HSE12s gives orthorhombic calcium ruthenium phosphide (CaRu$_{2}$P$_{2}$) [#69] a D(E) averaged from about 0.4 eV below to about 0.4 eV above E$_{F}$ of 0.223 states/eV per atom.
DFT (PBEsol) predicts that orthorhombic Ca$_{2}$Co$_{4}$B$_{4}$ON [#65] (ε_[100] = +1.2%, uniaxial) has a D(E) averaged from about 0.4 eV below to about 0.4 eV above E$_{F}$ of 0.537 states/eV per atom, an E$_{strained}$ − E$_{unstrained}$ of 1.428 meV atom⁻¹ and a uniaxial stress (+ tensile, − compressive) of 3.643 GPa.